Formula & Case & Theory & Remark & Mean Cl-Pd ICOHP for added chlorine bonded to 2 Pd [eV] & ICOBI-derived mean bond order of Cl–Pd bonds formed by added Cl having 2 Pd in the first coordination shell \\
\hline
initially bare Pd(110), after adsorbing 2.3 Cl per nm² & 0.86 nm² cell & r²SCAN+rVV10 & from a provisional projection; its electronic state is in doubt; r2SCAN+rVV10's magnetism here may be an artefact & -1.88 & 0.28 \\